DFT results

## HfTiO4 (#30), +2.4% biaxial strain parallel to (001)
DFT (PBE) results
remark: doubtful
electron effective mass m*: 1.98 m_0

## Cd3HgSe2Te2 (#156)
PBE+D3(BJ) results
remark: doubtful: it includes the strain energy of another functional's geometry
E_f: -0.3 eV atom⁻¹

## GaBAs2 (#160), +2% biaxial strain parallel to (10-10)
CHGNet 0.3.0 (machine-learned potential) results
volume: 18 Å^3/atom

## KBa2Co3O6 (#42)
PBE+U results
E_f: -1.9 eV atom⁻¹

## MnBi2S4, sheet
r2SCAN meta-GGA results
computed bandgap: 1.3 eV

## HfTi3O8 (#65), +3% biaxial strain parallel to (100)
r2SCAN meta-GGA results
volume: 11 Å^3/atom

## Pb2HfTiO6 (#99)
TPSS results
remark: doubtful: it includes the strain energy of another functional's geometry
relative energy vs. the P4/mmm polymorph: -28.07 meV/atom

## Rb2MnF6 (#225)
LDA+U results
largest local magnetic moment (spin contribution): 2.899 Bohr magnetons

## MgCuO2 (#187)
MACE-MPA-0 (machine-learned potential) results
E_f: -1.7 eV atom⁻¹

## Sn3PtS7Se (#160), +0.5% strain applied along the [0001] axis
PW91 results
electron effective mass m*: 0.53 m_0

## La2ScAlO6 (I4/m), +0.8% biaxial strain in the (001) plane
r2SCAN meta-GGA results
remark: doubtful
direction-averaged hole mass mh (harmonic mean): 1.125 m_0

## TlI (#216)
GW (G₀W₀@PBE) results
computed minimum direct band gap: 4.236 eV
lab value: TlI (Cmcm): band gap = 2.8 eV